DFT results

## melt-quenched amorphous InGaZnO$_{4}$ (quench rate 3 K/ps), Zn atom (neighbours O at 1.87, 1.89, 2.13 and 2.18 Å; nearest metal Zn at 2.85 Å; 2.38 Å from the defect) at an O vacancy (charge +2; the missing O was bonded to 1 In, 2 Ga and 1 Zn; nearest metals In at 2.2 Å, Zn at 2.4 Å, Ga at 2.5 Å, Ga at 2.8 Å and In at 3.1 Å)
HSE06 ΔSCF on r2SCAN geometries results
remark: not checked against measurements; a learned potential made the glass; without the cell's charged background, about 0.2 eV higher per unit of positive charge
core-level Zn 2p binding-energy shift (relative to its element's mean in the defect-free film): 0.56 eV